Computed values

Q: What does EAM (force field) give for the (100) surface plane of Al$_5$Cu$_3$ (space group C2/m) (9.2 Å film)?
A: The surface energy γ is 1.19 J m⁻².

Q: What does r2SCAN give for Br$_{\mathrm{O}}$ (2-fold site) in YC$_3$O$_6$H$_3$ (space group R3m) (1 in 12)?
A: The substitution energy E$_{sub}$ is 5.11 eV.

Q: What does r2SCAN give for neutral P$_{\mathrm{i}}$ in Al$_6$GaPAs$_6$ (space group R3m) (42-atom cell, from the pure elements)?
A: The formation energy E$_f$ is 2.94 eV.

Task: estimate the HSE06 result for a (001) surface slab of Ni$_2$Co (about 10 Å thick, with Ru for the outermost Ni).
Answer: work function 4.87 eV

Q: What does r2SCAN give for ordered Hf$_{0.5}$Ti$_{0.5}$Nb$_3$ (space group Cmmm)?
A: The unit-cell edge length a is 6.623 angstrom, the length of lattice vector b is 9.437 angstrom and the unit cell dimension c is 4.686 angstrom.

Task: estimate the HSE06 result for Si$_{\mathrm{Ge}}$ in AuLaSrGe (space group F-43m) (1 in 8).
Answer: density of electronic states g(E) within roughly 0.4 eV on either side of the Fermi level 0.229 states/eV per atom

Q: What does evGW@r2SCAN give for chalcopyrite zinc tin arsenide?
A: The calculated maximum gap around the Fermi energy is 0.564 eV and the calculated gap between the highest occupied and lowest unoccupied levels is 0.564 eV.
When ZnSnAs2 (I-42d) is measured, the band gap is 0.7 eV.

Q: What does TM give for neutral Vac$_{\mathrm{Zr}}$ (14-fold site) in Zr$_4$O (space group R-3) (30-atom cell)?
A: The density of electronic states g(E) within roughly 0.4 eV on either side of the Fermi level is 0.778 states/eV per atom.

Q: What does SCAN give for Sc$_6$As$_2$PSb$_2$Bi (space group C2/m) (remark: doubtful: it includes the strain energy of another functional's geometry)?
A: The mixing enthalpy with respect to C2/m Sc$_6$As$_3$Sb$_2$Bi and C2/m Sc$_6$P$_3$Sb$_2$Bi is 0.965 meV atom⁻¹.

Q: What does PBEsol give for neutral Vac$_{\mathrm{C}}$ (next to 4 Nb and 2 Ti) in TiNb$_4$TaC$_3$ (space group Cm) (36-atom cell, from the pure elements)?
A: The formation energy E$_f$ is 2.77 eV.

Q: What does r2SCAN+SOC give for neutral Sn$_{\mathrm{S}}$ (next to 3 Sn) in a sheet of Sn$_2$HfS$_3$Se$_3$ (27-atom cell, from the pure elements) (remark: doubtful: it includes the strain energy of another functional's geometry)?
A: The formation energy E$_f$ is 1.61 eV.

Q: What does rev-vdW-DF2 give for the (110) surface of Ta5Ru (space group P4/mmm) (6.8 Å film)?
A: The density of electronic states g(E) within roughly 0.2 eV on either side of the Fermi level is 1.300 states/eV per atom.

Q: What does HSE06 give for ordered K$_{0.25}$Na$_{0.75}$HS (space group P1)?
A: The median energy of optical transitions is 8.730 eV.

Q: What does r2SCAN give for ordered Sr$_{0.5}$Ca$_{0.5}$SnTe$_2$ (space group P2/m)?
A: The unit-cell edge length a is 7.932 angstrom, the length of lattice vector b is 4.577 angstrom and the unit cell dimension c is 7.989 angstrom.

Q: What does rVV10 give for an isolated sheet of Ta$_3$CSe$_3$ (space group R-3) (1 layer)?
A: The work function is 4.84 eV.

Task: estimate the r2SCAN+rVV10 result for Pd$_3$Mn$_2$ (space group I4/mmm) (remark: not the ground state).
Answer: total magnetic moment per atom 1.86 μB per atom

Q: What does HSE06 give for neutral Vac$_{\mathrm{Al}}$ (site 4 of 6) in ordered Ga$_{0.4}$Al$_{0.6}$P$_{0.5}$Sb$_{0.5}$ (space group P1) (40-atom cell, from the pure elements) (remark: doubtful: it includes the strain energy of another functional's geometry)?
A: The formation energy E$_f$ is 3.05 eV.

Task: estimate the PBEsol result for a (001) surface slab of Ru$_6$Ti$_5$As (about 13 Å thick (on the ordered crystal's own axes), with Mn for the outermost Ti).
Answer: calculated electronic band gap 0.00 eV

Task: estimate the PBEsol result for the (010) surface plane of MnHfO$_4$ (space group P2/c) (10.3 Å film) (remark: not the ground state).
Answer: ionization potential (IP) 6.76 eV

Task: estimate the HSE06 result for neutral As$_{\mathrm{Ni}}$ (10-fold site) in Ni$_5$TiAs (space group P4/mmm) (28-atom cell).
Answer: density of electronic states g(E) within roughly 0.4 eV on either side of the Fermi level 0.382 states/eV per atom

Q: What does HSE06 give for Ga$_4$AlZn$_3$ (space group R-3m)?
A: The calculated electronic band gap is 0.00 eV.

Q: What does PET-OMat-S (machine-learned potential) give for HfBaAs$_2$ (space group R-3m)?
A: The B$_0$ is 65 GPa.

Q: What does r2SCAN give for Cs$_{\mathrm{Ba}}$ in Ba$_3$GeO$_5$ (space group P-43m) (1 in 12)?
A: The calculated maximum gap around the Fermi energy is 2.685 eV and the calculated gap between the highest occupied and lowest unoccupied levels is 0.105 eV.

Task: estimate the r2SCAN result for Cd substituting for Mg in MgLa2Ir3Ge4 (space group P-4m2) (1 in 4).
Answer: unit-cell edge length a 4.336 angstrom, unit cell dimension c 10.37 angstrom, average bond length at the dopant site (4 nearest neighbors) 2.653 angstrom and ΔV/V (per-atom volumes) 0.207 %